DFT results

crystal; space group; theory; remark; enthalpy of mixing ΔH_mix from the P4/mmm end members SrMg₄Ge₃ and CaMg₄Ge₃ [meV/atom]
ordered Sr₀.₅Ca₀.₅Mg₄Ge₃; I4/mmm, No. 139; HSE03; doubtful: it includes the strain energy of another functional's geometry; 0.938